Calculated properties

- antipolar o-Hf$_{0.5}$Zr$_{0.5}$O$_2$ (001) film (Pbca, freestanding, 6 cation layers thick), indexed on a 10.0 × 5.2 × 5.1 Å cell, Hf and Zr in alternate planes, with 2 HF taken up on each face per 53 Å² cell: LDA on r2SCAN+rVV10 geometries (remark: not checked against measurements) surface energy γ (mean of both faces, relative to the crystal and free HF at 0 K) 0.2 J/m2, formation energy relative to monoclinic P21/c bulk and gas-phase HF at 0 K 85.8 meV per cation, parent-crystal ΔE vs. bulk monoclinic (P21/c) 27.2 meV per cation
- freestanding (111)-oriented nonpolar Pbcn HfO$_2$ thin film with a thickness of 5 cation layers, indexed on a 4.9 × 5.7 × 5.2 Å cell, at -1.5% biaxial strain, bare: PBEsol on r2SCAN+rVV10 geometries (remark: not checked against measurements; it may have no barrier to the lower form; only metastable) surface energy γ (mean of both faces, relative to the equally strained crystal) 1.4 J/m2, energy relative to the unstrained bulk monoclinic (P21/c) phase 567.1 meV per cation, size of the vacuum-level shift from one face to the other 0.14 eV